Computed values

When an O atom (neighbours Ga at 1.86 Å (which has 4 O), Ga at 1.87 Å (3 O), Ga at 1.91 Å (4 O); 3.36 Å from the defect) at an O vacancy holding one H (charge 0; as H on metal; the missing O was bonded to 3 Ga; nearest metals Ga at 1.7 Å, Ga at 2.0 Å, Ga at 2.2 Å, Ga at 3.0 Å and Ga at 3.4 Å) in Ga<sub>2</sub>O<sub>3</sub> in the amorphous state is calculated with HSE06 on r2SCAN geometries (remark: not checked against measurements; a learned potential made the glass; this form is never the stable one in HSE06), the contact hyperfine parameter for O-17 is -70.4 MHz, the smallest-magnitude ¹⁷O A-tensor principal component is -57.9 MHz, the ¹⁷O HFC tensor principal value of intermediate magnitude is -58.4 MHz and the principal ¹⁷O hyperfine coupling constant of largest magnitude is -94.8 MHz.

When an O atom (neighbours Ga at 1.87 Å (which has 3 O), Ga at 2.05 Å (5 O), Zn at 2.11 Å (4 O), Ga at 2.16 Å (5 O); 2.61 Å from the defect) at an O vacancy (charge +1; the missing O was bonded to 2 Ga and 1 Zn; nearest metals Ga at 1.5 Å, Zn at 2.3 Å, Ga at 2.4 Å, Ga at 3.0 Å and Zn at 3.5 Å) in Ga-Zn-O in the amorphous phase (Ga:Zn at. ratio 5:1) is calculated with r2SCAN meta-GGA (remark: not checked against measurements; a learned potential made the glass; this form is never the stable one in HSE06), the contact hyperfine parameter for O-17 is -47.0 MHz, the smallest-magnitude ¹⁷O A-tensor principal component is -34.4 MHz, the ¹⁷O HFC tensor principal value of intermediate magnitude is -34.6 MHz and the principal ¹⁷O hyperfine coupling constant of largest magnitude is -71.9 MHz.

We ran r2SCAN meta-GGA on an O atom (neighbours Zn at 1.98 Å (which has 4 O), In at 2.17 Å (5 O), In at 2.19 Å (5 O), In at 2.47 Å (6 O); 2.48 Å from the defect) at interstitial H (charge 0; as H on metal; nearest metals Zn at 1.7 Å, In at 2.2 Å, In at 2.8 Å, In at 3.0 Å and Ga at 3.2 Å) in amorphous In-Ga-Zn oxide (In:Ga:Zn = 10:1:1) (remark: a learned potential made the glass; the structure isn't a minimum in HSE06; this form is never the stable one in HSE06) and found that its contact hyperfine parameter for O-17 is -28.7 MHz, its smallest-magnitude ¹⁷O A-tensor principal component is -9.6 MHz, its ¹⁷O HFC tensor principal value of intermediate magnitude is -9.8 MHz and its principal ¹⁷O hyperfine coupling constant of largest magnitude is -66.7 MHz.

When an O atom (neighbours Ga at 1.82 Å (which has 3 O), Zn at 2.05 Å (4 O), Zn at 2.15 Å (4 O), In at 2.53 Å (5 O); 2.06 Å from the defect) at an O vacancy (charge +1; the missing O was bonded to 2 Ga and 1 Zn; nearest metals Ga at 1.6 Å, Ga at 1.8 Å, Zn at 2.0 Å, Zn at 3.1 Å and Ga at 3.7 Å) in low-density non-crystalline InGaZnO<sub>4</sub> (mass density 5.24 g/cm³) is calculated with LAK on r2SCAN geometries (remark: not checked against measurements; a learned potential made the glass; this form is never the stable one in HSE06), the contact hyperfine parameter for O-17 is -41.0 MHz, the smallest-magnitude ¹⁷O A-tensor principal component is -25.8 MHz, the ¹⁷O HFC tensor principal value of intermediate magnitude is -26.1 MHz and the principal ¹⁷O hyperfine coupling constant of largest magnitude is -71.2 MHz.

We ran r2SCAN meta-GGA on an O atom (neighbours Zn at 1.95 Å (which has 4 O), Zn at 1.99 Å (4 O), In at 2.18 Å (5 O), In at 2.40 Å (5 O); 2.5 Å from the defect) at interstitial H (charge 0; as H on metal; nearest metals Zn at 1.7 Å, Zn at 1.7 Å, Ga at 2.7 Å, Zn at 3.1 Å and In at 3.2 Å) in amorphous In-Ga-Zn-O (In:Ga:Zn = 1:1:2) (remark: a learned potential made the glass; the structure isn't a minimum in HSE06; this form is never the stable one in HSE06) and found that its contact hyperfine parameter for O-17 is -25.3 MHz, its smallest-magnitude ¹⁷O A-tensor principal component is -8.2 MHz, its ¹⁷O HFC tensor principal value of intermediate magnitude is -8.5 MHz and its principal ¹⁷O hyperfine coupling constant of largest magnitude is -59.3 MHz.

We ran HSE06 on r2SCAN geometries on an O atom (neighbours Ga at 1.85 Å (which has 3 O), Ga at 1.88 Å (4 O), Zn at 2.01 Å (4 O); 2.07 Å from the defect) at an O vacancy (charge +1; the missing O was bonded to 1 Ga and 3 Zn; nearest metals Ga at 1.6 Å, Zn at 2.3 Å, Zn at 2.4 Å, Zn at 2.5 Å and Ga at 3.5 Å) in amorphous Ga-Zn oxide (Ga:Zn = 1:2) (remark: not checked against measurements; a learned potential made the glass; this form is never the stable one in HSE06) and found that its contact hyperfine parameter for O-17 is -24.5 MHz, its smallest-magnitude ¹⁷O A-tensor principal component is -15.4 MHz, its ¹⁷O HFC tensor principal value of intermediate magnitude is -15.7 MHz and its principal ¹⁷O hyperfine coupling constant of largest magnitude is -42.5 MHz.

When an O atom (neighbours Ga at 1.87 Å (which has 4 O), Ga at 1.97 Å (5 O), In at 2.11 Å (3 O); 3.3 Å from the defect) at an O vacancy holding one H (charge 0; as H on metal; the missing O was bonded to 3 Ga; nearest metals Ga at 1.8 Å, In at 2.0 Å, Ga at 2.7 Å, Ga at 3.3 Å and Ga at 3.4 Å) in In-Ga-O in the amorphous phase (In:Ga at. ratio 1:1) is calculated with r2SCAN meta-GGA (remark: not checked against measurements; a learned potential made the glass; this form is never the stable one in HSE06), the contact hyperfine parameter for O-17 is -18.7 MHz, the smallest-magnitude ¹⁷O A-tensor principal component is -6.2 MHz, the ¹⁷O HFC tensor principal value of intermediate magnitude is -6.9 MHz and the principal ¹⁷O hyperfine coupling constant of largest magnitude is -42.9 MHz.

When an O atom (neighbours Ga at 1.88 Å (which has 4 O), Ga at 1.88 Å (3 O), In at 2.13 Å (6 O); 2.85 Å from the defect) at an O vacancy (charge +1; the missing O was bonded to 2 In and 1 Ga; nearest metals Ga at 1.8 Å, In at 2.1 Å, In at 2.7 Å, In at 2.9 Å and In at 3.7 Å) in In-Ga-O in the amorphous phase (In:Ga at. ratio 3:1) is calculated with LAK on r2SCAN geometries (remark: not checked against measurements; a learned potential made the glass; this form is never the stable one in HSE06), the contact hyperfine parameter for O-17 is -66.7 MHz, the smallest-magnitude ¹⁷O A-tensor principal component is -54.3 MHz, the ¹⁷O HFC tensor principal value of intermediate magnitude is -54.5 MHz and the principal ¹⁷O hyperfine coupling constant of largest magnitude is -91.2 MHz.

We ran HSE06 on r2SCAN geometries on an O atom (neighbours Ga at 1.83 Å (which has 4 O), Ga at 1.87 Å (5 O), In at 2.16 Å (5 O); 3.25 Å from the defect) at an O vacancy (charge +1; the missing O was bonded to 1 Ga and 2 Zn; nearest metals Zn at 1.6 Å, Ga at 2.0 Å, Zn at 2.2 Å, Ga at 3.2 Å and In at 3.6 Å) in amorphous In-Ga-Zn oxide (In:Ga:Zn = 1:4:1) (remark: not checked against measurements; a learned potential made the glass; this form is never the stable one in HSE06) and found that its contact hyperfine parameter for O-17 is -25.6 MHz, its smallest-magnitude ¹⁷O A-tensor principal component is -15.6 MHz, its ¹⁷O HFC tensor principal value of intermediate magnitude is -16.1 MHz and its principal ¹⁷O hyperfine coupling constant of largest magnitude is -45.2 MHz.

We ran r2SCAN meta-GGA on an O atom (neighbours Ga at 1.86 Å (which has 4 O), Ga at 1.91 Å (4 O), Ga at 1.94 Å (3 O); 2.65 Å from the defect) at an O vacancy (charge +1; the missing O was bonded to 2 In and 1 Ga; nearest metals Ga at 1.8 Å, In at 2.5 Å, In at 2.5 Å, Zn at 2.9 Å and Ga at 3.0 Å) in amorphous In-Ga-Zn oxide (In:Ga:Zn = 2:3:1) (remark: not checked against measurements; a learned potential made the glass; it may ionize in a larger cell; this form is never the stable one in HSE06) and found that its contact hyperfine parameter for O-17 is -77.9 MHz, its smallest-magnitude ¹⁷O A-tensor principal component is -69.7 MHz, its ¹⁷O HFC tensor principal value of intermediate magnitude is -69.9 MHz and its principal ¹⁷O hyperfine coupling constant of largest magnitude is -93.9 MHz.

We ran LAK on r2SCAN geometries on an O atom (neighbours In at 2.11 Å (which has 4 O), In at 2.19 Å (6 O), In at 2.22 Å (6 O), In at 2.35 Å (6 O); 2.61 Å from the defect) at an O vacancy (charge +1; the missing O was bonded to 2 In and 1 Ga; nearest metals Ga at 1.7 Å, In at 2.2 Å, In at 2.4 Å, Ga at 3.2 Å and Zn at 3.4 Å) in amorphous In-Ga-Zn-O (In:Ga:Zn = 3:1:2) (remark: not checked against measurements; a learned potential made the glass; it may ionize in a larger cell; this form is never the stable one in HSE06) and found that its contact hyperfine parameter for O-17 is -82.0 MHz, its smallest-magnitude ¹⁷O A-tensor principal component is -66.0 MHz, its ¹⁷O HFC tensor principal value of intermediate magnitude is -67.0 MHz and its principal ¹⁷O hyperfine coupling constant of largest magnitude is -114 MHz.

We ran HSE06 on r2SCAN geometries on an O atom (neighbours Zn at 2.05 Å (which has 4 O), In at 2.16 Å (5 O), In at 2.28 Å (5 O), In at 2.38 Å (5 O); 2.35 Å from the defect) with the most spin in its sphere at interstitial H (charge 0; as H on metal; nearest metals Zn at 1.7 Å, In at 2.0 Å, Zn at 3.1 Å, In at 3.2 Å and Ga at 3.3 Å) in amorphous In-Ga-Zn-O (In:Ga:Zn = 2:1:2) (remark: a learned potential made the glass; the structure isn't a minimum in HSE06; this form is never the stable one in HSE06) and found that its contact hyperfine parameter for O-17 is -29.0 MHz, its smallest-magnitude ¹⁷O A-tensor principal component is 8.0 MHz, its ¹⁷O HFC tensor principal value of intermediate magnitude is 9.0 MHz and its principal ¹⁷O hyperfine coupling constant of largest magnitude is -104 MHz.

When an O atom (neighbours Zn at 2.00 Å (which has 4 O), Zn at 2.01 Å (4 O), Zn at 2.05 Å (4 O), In at 2.06 Å (4 O); 2.7 Å from the defect) at an O vacancy (charge +1; the missing O was bonded to 3 In; nearest metals In at 2.1 Å, In at 2.1 Å, In at 2.5 Å, Zn at 2.9 Å and In at 3.3 Å) in amorphous In-Ga-Zn-O (In:Ga:Zn = 4:2:3) is calculated with LAK on r2SCAN geometries (remark: not checked against measurements; a learned potential made the glass; it may ionize in a larger cell; this form is never the stable one in HSE06), the contact hyperfine parameter for O-17 is -90.0 MHz, the smallest-magnitude ¹⁷O A-tensor principal component is -76.0 MHz, the ¹⁷O HFC tensor principal value of intermediate magnitude is -76.0 MHz and the principal ¹⁷O hyperfine coupling constant of largest magnitude is -117 MHz.

We ran HSE06 on r2SCAN geometries on an O atom (neighbours In at 2.12 Å (which has 5 O), In at 2.13 Å (3 O), Zn at 2.19 Å (5 O), In at 2.23 Å (6 O); 2.92 Å from the defect) at an O vacancy holding one H (charge 0; as H on metal; the missing O was bonded to 3 In; nearest metals In at 1.7 Å, Zn at 2.4 Å, In at 2.5 Å, Zn at 2.5 Å and Zn at 3.2 Å) in In-Zn-O in the amorphous phase (In:Zn at. ratio 2:1) (remark: not checked against measurements; a learned potential made the glass; the structure isn't a minimum in HSE06; it may ionize in a larger cell; this form is never the stable one in HSE06) and found that its contact hyperfine parameter for O-17 is -23.0 MHz, its smallest-magnitude ¹⁷O A-tensor principal component is -15.9 MHz, its ¹⁷O HFC tensor principal value of intermediate magnitude is -16.0 MHz and its principal ¹⁷O hyperfine coupling constant of largest magnitude is -37.1 MHz.

When an O atom (neighbours Ga at 1.87 Å (which has 3 O), Ga at 1.93 Å (5 O), Zn at 2.10 Å (4 O), Zn at 2.21 Å (5 O); 2.3 Å from the defect) at an O vacancy (charge +1; the missing O was bonded to 1 Ga and 2 Zn; nearest metals Ga at 1.8 Å, Zn at 2.1 Å, Zn at 2.2 Å, Ga at 2.9 Å and Ga at 3.3 Å) in Ga-Zn-O in the amorphous phase (Ga:Zn at. ratio 1:1) is calculated with r2SCAN meta-GGA (remark: not checked against measurements; a learned potential made the glass; this form is never the stable one in HSE06), the contact hyperfine parameter for O-17 is -77.0 MHz, the smallest-magnitude ¹⁷O A-tensor principal component is -59.0 MHz, the ¹⁷O HFC tensor principal value of intermediate magnitude is -59.0 MHz and the principal ¹⁷O hyperfine coupling constant of largest magnitude is -113 MHz.

When an O atom (neighbours Ga at 1.87 Å (which has 4 O), Zn at 1.89 Å (4 O), Zn at 1.96 Å (3 O); 2.84 Å from the defect) at an O vacancy (charge +1; the missing O was bonded to 1 In and 2 Zn; nearest metals Zn at 1.8 Å, In at 1.9 Å, Zn at 1.9 Å, Zn at 2.9 Å and In at 3.0 Å) in amorphous In-Ga-Zn oxide (In:Ga:Zn = 1:1:4) is calculated with r2SCAN meta-GGA (remark: not checked against measurements; a learned potential made the glass; this form is never the stable one in HSE06), the contact hyperfine parameter for O-17 is -26.7 MHz, the smallest-magnitude ¹⁷O A-tensor principal component is -14.6 MHz, the ¹⁷O HFC tensor principal value of intermediate magnitude is -14.6 MHz and the principal ¹⁷O hyperfine coupling constant of largest magnitude is -51.0 MHz.

We ran r2SCAN meta-GGA on an O atom (neighbours Ga at 1.84 Å (which has 3 O), Ga at 1.86 Å (4 O), Zn at 1.97 Å (4 O); 2.79 Å from the defect) at an O vacancy (charge +1; the missing O was bonded to 2 Ga and 1 Zn; nearest metals Ga at 1.6 Å, Zn at 2.0 Å, Ga at 2.5 Å, Zn at 2.9 Å and Ga at 3.1 Å) in Ga-Zn-O in the amorphous phase (Ga:Zn at. ratio 2:1) (remark: not checked against measurements; a learned potential made the glass; this form is never the stable one in HSE06) and found that its contact hyperfine parameter for O-17 is -60.7 MHz, its smallest-magnitude ¹⁷O A-tensor principal component is -51.5 MHz, its ¹⁷O HFC tensor principal value of intermediate magnitude is -52.0 MHz and its principal ¹⁷O hyperfine coupling constant of largest magnitude is -78.7 MHz.

We ran r2SCAN meta-GGA on an O atom (neighbours Zn at 1.92 Å (which has 4 O), Zn at 1.94 Å (4 O), In at 2.20 Å (4 O), In at 2.30 Å (6 O); 2.79 Å from the defect) at an O vacancy (charge +1; the missing O was bonded to 1 In, 1 Ga and 2 Zn; nearest metals Ga at 1.9 Å, In at 2.0 Å, Zn at 2.0 Å, Zn at 2.8 Å and Zn at 2.9 Å) in amorphous In-Ga-Zn-O (In:Ga:Zn = 5:1:6) (remark: not checked against measurements; a learned potential made the glass; it may ionize in a larger cell; this form is never the stable one in HSE06) and found that its contact hyperfine parameter for O-17 is -38.6 MHz, its smallest-magnitude ¹⁷O A-tensor principal component is -30.7 MHz, its ¹⁷O HFC tensor principal value of intermediate magnitude is -30.8 MHz and its principal ¹⁷O hyperfine coupling constant of largest magnitude is -54.3 MHz.

When an O atom (neighbours Zn at 2.03 Å (which has 4 O), In at 2.09 Å (5 O), In at 2.23 Å (6 O); 2.93 Å from the defect) at an O vacancy (charge +1; the missing O was bonded to 3 In; nearest metals In at 1.9 Å, In at 2.1 Å, In at 2.7 Å, Zn at 3.0 Å and Zn at 3.3 Å) in In-Zn-O in the amorphous phase (In:Zn at. ratio 1:1) is calculated with HSE06 on r2SCAN geometries (remark: not checked against measurements; a learned potential made the glass; this form is never the stable one in HSE06), the contact hyperfine parameter for O-17 is -33.9 MHz, the smallest-magnitude ¹⁷O A-tensor principal component is -21.4 MHz, the ¹⁷O HFC tensor principal value of intermediate magnitude is -21.7 MHz and the principal ¹⁷O hyperfine coupling constant of largest magnitude is -58.6 MHz.

We ran HSE06 on r2SCAN geometries on an O atom (neighbours Ga at 1.89 Å (which has 4 O), Ga at 1.90 Å (3 O), Zn at 2.22 Å (4 O), Zn at 2.32 Å (5 O); 2.78 Å from the defect) at an O vacancy (charge +1; the missing O was bonded to 2 Ga and 1 Zn; nearest metals Ga at 1.8 Å, Zn at 2.2 Å, Ga at 2.3 Å, Zn at 3.1 Å and Ga at 3.1 Å) in amorphous In-Ga-Zn-O (In:Ga:Zn = 1:3:6) (remark: not checked against measurements; a learned potential made the glass; it may ionize in a larger cell; this form is never the stable one in HSE06) and found that its contact hyperfine parameter for O-17 is -87.0 MHz, its smallest-magnitude ¹⁷O A-tensor principal component is -73.0 MHz, its ¹⁷O HFC tensor principal value of intermediate magnitude is -74.0 MHz and its principal ¹⁷O hyperfine coupling constant of largest magnitude is -113 MHz.

We ran HSE06 on r2SCAN geometries on an O atom (neighbours Zn at 1.93 Å (which has 4 O), Zn at 2.05 Å (4 O), In at 2.16 Å (6 O), In at 2.23 Å (6 O); 5.12 Å from the defect) at interstitial H (charge 0; as H on metal; nearest metals Zn at 1.7 Å, Zn at 1.7 Å, In at 2.8 Å, Zn at 3.0 Å and In at 3.0 Å) in In-Zn-O in the amorphous phase (In:Zn at. ratio 1:5) (remark: a learned potential made the glass; the structure isn't a minimum in HSE06; this form is never the stable one in HSE06) and found that its contact hyperfine parameter for O-17 is -9.1 MHz, its smallest-magnitude ¹⁷O A-tensor principal component is 8.4 MHz, its ¹⁷O HFC tensor principal value of intermediate magnitude is 8.4 MHz and its principal ¹⁷O hyperfine coupling constant of largest magnitude is -44.2 MHz.

We ran LAK on r2SCAN geometries on an O atom (neighbours In at 2.04 Å (which has 3 O), In at 2.10 Å (5 O), In at 2.27 Å (5 O); 3.08 Å from the defect) at an O vacancy (charge +1; the missing O was bonded to 4 In; nearest metals In at 1.9 Å, In at 2.2 Å, In at 2.2 Å, In at 2.7 Å and In at 4.0 Å) in In<sub>2</sub>O<sub>3</sub> in the amorphous state (remark: not checked against measurements; a learned potential made the glass; it may ionize in a larger cell; this form is never the stable one in HSE06) and found that its contact hyperfine parameter for O-17 is -38.6 MHz, its smallest-magnitude ¹⁷O A-tensor principal component is -28.6 MHz, its ¹⁷O HFC tensor principal value of intermediate magnitude is -29.0 MHz and its principal ¹⁷O hyperfine coupling constant of largest magnitude is -58.2 MHz.

We ran LAK on r2SCAN geometries on an O atom (neighbours Zn at 1.98 Å (which has 4 O), Zn at 1.99 Å (4 O), Zn at 2.13 Å (4 O), Zn at 2.15 Å (4 O); H at 2.27 Å; 2.27 Å from the defect) at interstitial H (charge 0; as H on metal; nearest metals Zn at 1.7 Å, Zn at 1.8 Å, Zn at 2.4 Å, Zn at 2.7 Å and Zn at 3.4 Å) in Ga-Zn-O in the amorphous phase (Ga:Zn at. ratio 1:5) (remark: a learned potential made the glass; the structure isn't a minimum in HSE06; this form is never the stable one in HSE06) and found that its contact hyperfine parameter for O-17 is -43.1 MHz, its smallest-magnitude ¹⁷O A-tensor principal component is -21.8 MHz, its ¹⁷O HFC tensor principal value of intermediate magnitude is -22.0 MHz and its principal ¹⁷O hyperfine coupling constant of largest magnitude is -85.7 MHz.

We ran r2SCAN meta-GGA on an O atom (neighbours In at 2.12 Å (which has 5 O), In at 2.20 Å (5 O), In at 2.20 Å (6 O), In at 2.22 Å (6 O); 3.11 Å from the defect) at an O vacancy (charge +1; the missing O was bonded to 4 In; nearest metals In at 2.2 Å, In at 2.3 Å, In at 2.5 Å, In at 2.7 Å and Ga at 3.3 Å) in amorphous In-Ga-Zn-O (In:Ga:Zn = 4:1:1) (remark: not checked against measurements; a learned potential made the glass; it may ionize in a larger cell; this form is never the stable one in HSE06) and found that its contact hyperfine parameter for O-17 is -76.0 MHz, its smallest-magnitude ¹⁷O A-tensor principal component is -66.0 MHz, its ¹⁷O HFC tensor principal value of intermediate magnitude is -66.0 MHz and its principal ¹⁷O hyperfine coupling constant of largest magnitude is -96.0 MHz.

We ran r2SCAN meta-GGA on an O atom (neighbours Ga at 1.88 Å (which has 4 O), Ga at 1.95 Å (4 O), In at 2.29 Å (7 O), In at 2.58 Å (5 O); 3.02 Å from the defect) at an O vacancy holding one H (charge 0; as H on metal; the missing O was bonded to 1 In and 2 Ga; nearest metals Ga at 1.9 Å, In at 2.1 Å, Ga at 2.1 Å, Ga at 3.1 Å and Ga at 3.6 Å) in In-Ga-O in the amorphous phase (In:Ga at. ratio 1:5) (remark: not checked against measurements; a learned potential made the glass; this form is never the stable one in HSE06) and found that its contact hyperfine parameter for O-17 is -111 MHz, its smallest-magnitude ¹⁷O A-tensor principal component is -94.0 MHz, its ¹⁷O HFC tensor principal value of intermediate magnitude is -94.0 MHz and its principal ¹⁷O hyperfine coupling constant of largest magnitude is -145 MHz.

When an O atom (neighbours Ga at 1.87 Å (which has 4 O), Ga at 1.88 Å (3 O), Ga at 2.10 Å (6 O); 2.67 Å from the defect) at an O vacancy (charge +1; the missing O was bonded to 2 In and 2 Ga; nearest metals Ga at 1.8 Å, In at 2.5 Å, Ga at 2.6 Å, In at 2.8 Å and Ga at 3.4 Å) in In-Ga-O in the amorphous phase (In:Ga at. ratio 2:1) is calculated with LAK on r2SCAN geometries (remark: not checked against measurements; a learned potential made the glass; it may ionize in a larger cell; this form is never the stable one in HSE06), the contact hyperfine parameter for O-17 is -87.0 MHz, the smallest-magnitude ¹⁷O A-tensor principal component is -75.0 MHz, the ¹⁷O HFC tensor principal value of intermediate magnitude is -75.0 MHz and the principal ¹⁷O hyperfine coupling constant of largest magnitude is -110 MHz.

When an O atom (neighbours Zn at 1.99 Å (which has 4 O), Zn at 2.06 Å (5 O), In at 2.12 Å (5 O), In at 2.18 Å (4 O); 3.13 Å from the defect) at an O vacancy (charge +1; the missing O was bonded to 1 In and 3 Zn; nearest metals In at 1.9 Å, Zn at 2.2 Å, Zn at 2.5 Å, Zn at 2.5 Å and In at 3.3 Å) in In-Zn-O in the amorphous phase (In:Zn at. ratio 1:3) is calculated with HSE06 on r2SCAN geometries (remark: not checked against measurements; a learned potential made the glass; it may ionize in a larger cell; this form is never the stable one in HSE06), the contact hyperfine parameter for O-17 is -91.0 MHz, the smallest-magnitude ¹⁷O A-tensor principal component is -81.0 MHz, the ¹⁷O HFC tensor principal value of intermediate magnitude is -81.0 MHz and the principal ¹⁷O hyperfine coupling constant of largest magnitude is -109 MHz.

When an O atom (neighbours Ga at 1.84 Å (which has 4 O), Ga at 1.84 Å (3 O), Ga at 2.03 Å (5 O); 3.23 Å from the defect) at an O vacancy holding one H (charge 0; as H on metal; the missing O was bonded to 2 Ga and 1 Zn; nearest metals Ga at 1.6 Å, Ga at 1.9 Å, Zn at 2.2 Å, Ga at 3.2 Å and Ga at 3.3 Å) in amorphous In-Ga-Zn-O (In:Ga:Zn = 1:3:2) is calculated with HSE06 on r2SCAN geometries (remark: not checked against measurements; a learned potential made the glass; this form is never the stable one in HSE06), the contact hyperfine parameter for O-17 is -52.0 MHz, the smallest-magnitude ¹⁷O A-tensor principal component is -42.7 MHz, the ¹⁷O HFC tensor principal value of intermediate magnitude is -43.0 MHz and the principal ¹⁷O hyperfine coupling constant of largest magnitude is -70.4 MHz.

When an O atom (neighbours In at 2.10 Å (which has 5 O), In at 2.12 Å (5 O), In at 2.24 Å (6 O), In at 2.49 Å (5 O); 2.94 Å from the defect) at an O vacancy (charge +1; the missing O was bonded to 3 In; nearest metals In at 2.1 Å, In at 2.4 Å, In at 3.2 Å, In at 3.3 Å and Ga at 3.5 Å) in amorphous In-Ga-Zn oxide (In:Ga:Zn = 3:2:1) is calculated with LAK on r2SCAN geometries (remark: not checked against measurements; a learned potential made the glass; it may ionize in a larger cell; this form is never the stable one in HSE06), the contact hyperfine parameter for O-17 is -82.0 MHz, the smallest-magnitude ¹⁷O A-tensor principal component is -78.0 MHz, the ¹⁷O HFC tensor principal value of intermediate magnitude is -78.0 MHz and the principal ¹⁷O hyperfine coupling constant of largest magnitude is -92.0 MHz.

When an O atom (neighbours Zn at 1.92 Å (which has 4 O), Zn at 1.99 Å (4 O), Zn at 2.11 Å (4 O), In at 2.12 Å (4 O); 2.94 Å from the defect) at an O vacancy (charge +1; the missing O was bonded to 1 In and 3 Zn; nearest metals In at 2.2 Å, Zn at 2.4 Å, Zn at 2.5 Å, Zn at 2.6 Å and Zn at 3.3 Å) in In-Zn-O in the amorphous phase (In:Zn at. ratio 1:2) is calculated with r2SCAN meta-GGA (remark: not checked against measurements; a learned potential made the glass; the structure isn't a minimum in HSE06; it may ionize in a larger cell; this form is never the stable one in HSE06), the contact hyperfine parameter for O-17 is -60.2 MHz, the smallest-magnitude ¹⁷O A-tensor principal component is -45.7 MHz, the ¹⁷O HFC tensor principal value of intermediate magnitude is -46.0 MHz and the principal ¹⁷O hyperfine coupling constant of largest magnitude is -89.0 MHz.